First-principles data

PET-OMat-S (machine-learned potential) run on Mo3NbTi4C4 (#160), neutral Nb on the Ti site (site 2 of 2), 24-atom cell, from the pure elements finished: defect formation enthalpy ΔHf = 0.50 eV
DFT (r2SCAN) run on PtGeTe (#29), neutral Pt on the Ge site, 24-atom cell finished: average outward displacement of the defect's nearest neighbors = 0.039 Å, displacement d_max of the most displaced host atom = 0.199 Å
DFT (PBEsol) run on SnRuSc2, (110) slab, about 9 Å thick (on the ordered crystal's own axes), with Fe for the outermost Ru finished: net spin moment = 0.13 μB per atom
hybrid DFT (HSE06) run on PtYMg5 (#63), Ni-for-Pt substitution, 1 in 6 finished: ΔE_sub = 2.15 eV
DFT (PBEsol) run on AlGa2Mn3 (#65) finished: isotropic aggregate VP = 6.005 km/s, transverse acoustic velocity vT in polycrystalline form = 3.364 km/s, Debye temperature from elastic constants = 477.3 K
DFT (r2SCAN) run on Ru4Zr3Sc (#166), Mg-for-Sc substitution, 1 in 4 finished: ΔE_sub = 1.14 eV
AM05 run on RbReO4 (I41/a), (001) surface, 16.2 Å film finished: ionization energy = 7.32 eV
DFT (PBEsol) run on ordered LaCoGe0.5Si0.5 (#99) finished: cell volume per atom = 19.4 Å³/atom
DFT (r2SCAN) run on YLaO3 (#148), (0001) facet, 10.2 Å film finished: surface energy γ = 1.04 J/m²
DFT (PBEsol) run on TlYSSe (#186), (11-20) facet, 10.1 Å film finished: calculated bandgap energy = 1.49 eV
r²SCAN+rVV10 run on RhFe2Zr3 (#123), (101) facet, 12.0 Å film finished: vacuum work function = 3.68 eV
DFT (PBEsol) run on CsClF6 (#148), (11-20) facet, 7.9 Å film finished: ionization energy = 8.02 eV